Calculated properties

compound	symmetry	system	theory	remark	result
PrAl2Si2	P-3m1	(10-11) surface, 12.7 Å film	DFT-PBEsol	-	mean distance to the closest neighbouring atom 2.561 Å; slab thickness d between the centres of the outermost atoms 10.57 Å; shortest interatomic distance 2.414 Å
Mo2V2Se7Te	Cm	neutral V interstitial, 24-atom cell	rVV10	doubtful: the cells may differ in a second way, such as a distortion that only some of them made, so their differences needn't come from the stated change	mean density of states in a window of roughly ±0.4 eV centred on E_F 0.572 states/eV per atom; spin polarization near E_F 12.42 %; total spin magnetic moment of the cell 1.524 μB; maximum spin magnetic moment on a single atom 2.111 μB
YNiIn₂	Cmcm, #63	(001) facet, thickness t = 14.5 Å	DFT-PBEsol	-	mean density of states in a window of roughly ±0.2 eV centred on E_F 0.702 states/eV per atom
Pt4Au	I4/m	(110) surface, 13.3 Å film	optPBE-vdW	-	vacuum work function 5.52 eV
SrLaCoH₆	F-43m, #216	-	PBEsol+SOC	-	mean density of states in a window of roughly ±0.2 eV centred on E_F 0.382 states/eV per atom; maximum spin magnetic moment on a single atom 0.294 μB; maximum absolute site-resolved orbital moment m_orb 0.015 μB
Hf₂Ti₂Ni₄Si₃Ge	Cm, #8	-	RPA@r²SCAN	-	formation energy referenced to the R3m phases of HfTiNi₂Si₂ and HfTiNi₂Ge₂ 6.026 meV/atom
Mg₂Co₄As₃P	Amm2, #38	-	DFT-r2SCAN	-	net magnetization 0.25 Bohr magnetons per atom
HfTi₂SiO₈	Cmm2, #35	iron incorporated on the titanium sublattice (site 2 of 2), 1/4 substitution	SCAN+rVV10	doubtful: the moment doesn't fit the electron count, so bands are partly filled on this k-mesh	total spin magnetic moment of the cell 2.502 μB; maximum spin magnetic moment on a single atom 2.139 μB
Cd₃Zn₃Te₂S₂Se₂	Cm, #8	-	Stillinger-Weber (force field)	-	v_t (polycrystal) 2.397 km/s; θ_D^el 268.7 K
Mn₂SnS₆	C2/m, #12	neutral sulfur vacancy (next to 3 Mn), 27 atoms/cell	PBEsol+DMFT	-	largest persistent d-electron local moment in the paramagnet 3.840 μB; max. d-shell μ_inst 3.980 μB
TiPdSi	P-62m, #189	-	PET-MAD-S 1.6 (machine-learned potential)	-	modulus of rigidity (Hill average) 83.07 GPa; Hill-averaged Young's modulus 214.2 GPa; C11 282.3 GPa; C12 102.2 GPa; C13 133.0 GPa; C33 228.2 GPa
diamond cubic tin	-	-	HSEsol	-	mean density of states in a window of roughly ±0.4 eV centred on E_F 0.035 states/eV per atom
Mn₂Fe₃Ni₂	C2/m, #12	(100) facet, thickness t = 14.8 Å	DFT-HSE06	not the ground state; doubtful	vacuum work function 4.09 eV
Y5Bi4S	I4/m	-	PET-OMAD-S (machine-learned potential)	-	V/N 28.3 Å³/atom
GaAl3As3Sb	P3m1	(11-20) surface, 10.2 Å film	DFT-r2SCAN	-	electron affinity 3.86 eV
Ge₂STe	Cc, #9	neutral tellurium self-interstitial, 32-atom supercell, referenced to the pure elements	PET-OMAD-S (machine-learned potential)	-	defect formation energy 1.49 eV